Computed values

| Formula | Space group | Case | Theory | Result | lab value |
|---|---|---|---|---|---|
| InGaP₂ | P3m1 | (112̄0) surface plane, 8.0 Å film | r2SCAN+D3(BJ) | E_vac − E_CBM 3.68 eV | - |
| HfZrTi₂O₈ | Pmmm | - | HSE | calculated bandgap energy 3.30 eV | - |
| GeSi₇ | P4̄m2 | neutral oxygen at an interstitial site, under -3% of biaxial strain in the (001) plane, 32-atom cell | GGA-PBE | largest host-atom relaxation distance 0.457 Å | - |
| C15 ZrZn2 | Fd-3m | Nb substituting for Zr, 1 in 8 | GGA-PBEsol | substitutional energy 0.51 eV | - |
| Mg₃CdS₄ | Pm3̄m | neutral lithium at an interstitial site, 32-atom cell | GGA-PBEsol | calculated largest gap near E_F 0.427 eV; calculated HOMO-LUMO gap 0.000 eV | - |
| corundum-type indium(III) oxide | R3̄c | (0001) surface plane, 9.8 Å film | r2SCAN+rVV10 | E_vac − E_CBM 4.68 eV | In2O3 (Ia-3): electron affinity = 4.5 eV |
| MgZnO₂ | P4̄m2 | neutral zinc monovacancy, 32-atom cell | rev-vdW-DF2 | net μ_spin per cell 2 μ_B; largest local magnetic moment (spin contribution) 0.261 μ_B | - |
| Lu₄AlNbO₁₀ | Cc | neutral oxygen monovacancy (site 5 of 10), 32-atom cell, from the pure elements | r²SCAN | defect formation enthalpy ΔH_f 6.56 eV | - |